Computed values

## methylated a-SiO2 representing SiOCH, with surface densities of 2.8 nm⁻² for Si-CH3 and 1.4 nm⁻² for OH, reaction O-H* + Ru(dmpd)2 → O-Ru(dmpd)* + Hdmpd (Ru(dmpd)2 = bis(2,4-dimethylpentadienyl)ruthenium) at a full inhibitor layer of (dimethylamino)trimethylsilane (bound by SiMe3(NMe2) + H* → SiC3H9* + C2H7N; 0.7 per nm²), 1.45 nm² supercell
ωB97M-V//r2SCAN+rVV10 results
remark: not checked against measurements; one patch of a glass that a learned potential made; the slab may have a lower form
ΔE‡ relative to the separated reactants: 1.03 eV
E_a from the adsorbed state: 1.78 eV
change in transition-state energy on inhibition, inhibited minus uninhibited, most favourable site on each surface: 0.62 eV
energy change of reaction from isolated reactants to adsorbed products: 0.29 eV
ΔE_r for non-interacting reactants going to non-interacting products: 1.20 eV

## amorphous HfO2 with 6.7 OH/nm², reaction O-H* + Hf(NMe2)4 → O-Hf(NMe2)3* + HNMe2 (Hf(NMe2)4 = tetrakis(dimethylamido)hafnium) at a full inhibitor layer of pivalic acid (bound by tBuCOOH + OH* → C5H9O2* + H2O; 3.3 per nm²), less one molecule per cell,, 1.19 nm² supercell
ωB97M-V//r2SCAN+rVV10 results
remark: not checked against measurements; one patch of a glass that a learned potential made
ΔE‡ relative to the separated reactants: -0.34 eV
E_a from the adsorbed state: 0.84 eV
change in transition-state energy on inhibition, inhibited minus uninhibited, most favourable site on each surface: 1.79 eV
energy change of reaction from isolated reactants to adsorbed products: -0.98 eV
ΔE_r for non-interacting reactants going to non-interacting products: -1.10 eV

## TiN (100), bare, reaction RuO4 → RuO3* + O* at a full inhibitor layer of trimethoxy(propyl)silane (bound by Si(nPr)(OMe)3 → SiC5H13O2* + CH3O*; 1.7 per nm²), 1.78 nm² supercell
optB88-vdW//r2SCAN+rVV10 results
remark: not checked against measurements; an unconfirmed saddle; other bonds change too
ΔE‡ relative to the separated reactants: -10.27 eV
change in transition-state energy on inhibition, inhibited minus uninhibited, most favourable site on each surface: -4.21 eV

## amorphous Al2O3 with 7.2 OH/nm², reaction O-H* + Mo(NtBu)2(NMe2)2 → O-Mo(NtBu)2(NMe2)* + HNMe2 (Mo(NtBu)2(NMe2)2 = bis(tert-butylimido)bis(dimethylamido)molybdenum) at a full inhibitor layer of (dimethylamino)trimethylsilane (bound by SiMe3(NMe2) + H* → SiC3H9* + C2H7N; 2.7 per nm²), 1.11 nm² supercell
ωB97M-V//r2SCAN+rVV10 results
remark: not checked against measurements; one patch of a glass that a learned potential made; the slab has a lower form
ΔE‡ relative to the separated reactants: 1.84 eV
change in transition-state energy on inhibition, inhibited minus uninhibited, most favourable site on each surface: 3.09 eV
energy change of reaction from isolated reactants to adsorbed products: 1.05 eV
ΔE_r for non-interacting reactants going to non-interacting products: 0.54 eV

## amorphous Si3N4 with 4.3 NH2 and 4.3 NH per nm², reaction Ru(tmm)(CO)3 → Ru(tmm)(CO)2* + CO (Ru(tmm)(CO)3 = tricarbonyl(trimethylenemethane)ruthenium) at a full inhibitor layer of CF3COOH (bound by CF3COOH + NH2* → C2O2F3* + NH3; 3.4 per nm²), 1.16 nm² cell
ωB97M-V//r2SCAN+rVV10 results
remark: not checked against measurements; its edge-sharing tetrahedra may be unusually reactive; one patch of a glass that a learned potential made; the slab has a lower form
ΔE‡ relative to the separated reactants: 1.37 eV
E_a from the adsorbed state: 1.97 eV
change in transition-state energy on inhibition, inhibited minus uninhibited, most favourable site on each surface: 0.52 eV
energy change of reaction from isolated reactants to adsorbed products: 1.01 eV
ΔE_r for non-interacting reactants going to non-interacting products: 1.15 eV

## amorphous TiO2 with 4.1 OH per nm², reaction O-[C3H9Si]* + HfCl4 → O-HfCl3* + [C3H9Si]Cl at a full inhibitor layer of (dimethylamino)trimethylsilane (bound by SiMe3(NMe2) + H* → SiC3H9* + C2H7N; 3.4 per nm²), 1.46 nm² cell
optB88-vdW//r2SCAN+rVV10 results
remark: not checked against measurements; one patch of a glass that a learned potential made; the top may be a constrained point on the way into the layer
ΔE‡ relative to the separated reactants: -0.12 eV

## bare ruthenium(0001), reaction [C4H4S]* + Ru(tmm)(CO)3 → [C4H4S]Ru(tmm)(CO)2* + CO (Ru(tmm)(CO)3 = tricarbonyl(trimethylenemethane)ruthenium) at a full inhibitor layer of thiophene (bound by thiophene → C4H4S*; 2.5 per nm²), less one molecule per cell,, 1.57 nm² supercell
r2SCAN+rVV10 results
remark: not checked against measurements; the top may be a constrained point on the way into the layer
ΔE‡ relative to the separated reactants: -0.52 eV

## bare tungsten(110), reaction HfCl4 → HfCl3* + Cl* at a full inhibitor layer of methanethiol (bound by MeSH → CH3S* + ½ H2; 8.1 per nm²), less one molecule per cell,, 1.48 nm² supercell
r2SCAN+rVV10 results
remark: not checked against measurements; a higher saddle may lie on the way; a lower path may exist; an unconfirmed saddle; other bonds change too; the inhibitors move aside, over an unknown barrier; the reference layer relaxed to a lower form
ΔE‡ relative to the separated reactants: -0.57 eV
change in transition-state energy on inhibition, inhibited minus uninhibited, most favourable site on each surface: 2.45 eV

## bare molybdenum(110), reaction MoCp2H2 → MoH(C5H5)2* + H* (MoCp2H2 = bis(cyclopentadienyl)dihydridomolybdenum), 1.12 nm² supercell
optB88-vdW//r2SCAN+rVV10 results
remark: r2SCAN+rVV10 missed its lab check on barriers; a lower path may exist; the saddle may be that of another motion
ΔE‡ relative to the separated reactants: -2.75 eV

## bare Cu(111), reaction [CO2]H* + RuO4 → [CO2]ORuO2(OH)* at a full inhibitor layer of HCOOH (bound by HCOOH → CHO2* + ½ H2; 6.7 per nm²), 1.48 nm² cell
rev-vdW-DF2//r2SCAN+rVV10 results
remark: not checked against measurements
ΔE‡ relative to the separated reactants: 0.09 eV
E_a from the adsorbed state: 0.99 eV
energy change of reaction from isolated reactants to adsorbed products: -1.13 eV

## amorphous MoO3 with 4.1 × 10¹⁴ OH/cm² (model of Mo native oxide), reaction O-H* + HfCl4 → O-HfCl3* + HCl at a full inhibitor layer of 3-hexyne (bound by hexyne + H* → C6H11*; 2.7 per nm²), 1.46 nm² supercell
optB88-vdW//r2SCAN+rVV10 results
remark: not checked against measurements; from a constrained structure, not a true saddle; one patch of a glass that a learned potential made; the products lie above the transition state
ΔE‡ relative to the separated reactants: -0.25 eV
change in transition-state energy on inhibition, inhibited minus uninhibited, most favourable site on each surface: 0.41 eV

## amorphous Ta2O5 with 4.7 OH/nm², reaction O-H* + Hf(MeCp)2Me(OMe) → O-Hf(MeCp)2(OMe)* + CH4 (Hf(MeCp)2Me(OMe) = methoxo(methyl)bis(methylcyclopentadienyl)hafnium), 1.27 nm² supercell
HSE06-D3(BJ)//r2SCAN+rVV10 results
remark: r2SCAN+rVV10 missed its lab check on barriers; one patch of a glass that a learned potential made; the slab has a lower form
ΔE‡ relative to the separated reactants: -1.43 eV

## m-ZrO2(-111) hydroxylated with 4.5 bridging OH nm⁻², reaction butanal → C4H7O* + H* (as an enolate), 1.33 nm² supercell
r2SCAN+rVV10 results
remark: this method missed its lab check on barriers
ΔE‡ relative to the separated reactants: -0.67 eV

## amorphous Si36N22C28H54 (SiCN:H, [H] = 39 at.%), reaction Si-H + NH3 → Si-NH2 + H2 of one molecule with one Si-H bond, one site selected as typical, initial bond length 1.49 Å, attacked Si linked to 2 H and 2 C, leaving-group H to 1 Si
r2SCAN+rVV10 results
remark: barely checked against measurements; the glass is a bond-switching model; probably about 0.2 eV too low, to judge by coupled cluster on molecules; includes a lasting rearrangement of the glass
E(TS) − E(free molecule) − E(empty glass): 1.76 eV

## amorphous phase of ZrSiO4, reaction Si-O + H2O → Si-OH + H-O of one molecule with one Si-O bond, for one 1.64 Å Si–O bond chosen for a low-energy transition state, attacked Si bonded to 4 O, leaving O bonded to 1 Si and 2 Zr at 100° and 137° to that bond
PBE0-D3(BJ) on r2SCAN+rVV10 geometries results
remark: barely checked against measurements; a learned potential made the glass; other bonds change too; probably about 0.2 eV too low, to judge by coupled cluster on molecules; the search is unsure in glasses with a metal; the highest of 2 saddles; the attacked bond doesn't fully break
E(TS) − E(free molecule) − E(empty glass): 0.13 eV

## OSG (SiCOH) with a Si-CH2-Si to Si-O-Si ratio of 1:3 (Si32C16O48H32 cell), reaction Si-O + H2 → Si-H + H-O of one molecule with one Si-O bond, site selected for a low-energy activated complex, Si–O distance 1.63 Å, first shell of 3 O and 1 C for the attacked Si and 2 Si for the leaving O, Si–O–Si = 127°
r2SCAN+rVV10 results
remark: barely checked against measurements; the glass is a bond-switching model; probably about 0.2 eV too low, to judge by coupled cluster on molecules; the highest of 2 saddles
E(TS) − E(free molecule) − E(empty glass): 2.35 eV
barrier to reaction from the molecule's energetically most favourable state beside the bond: 2.42 eV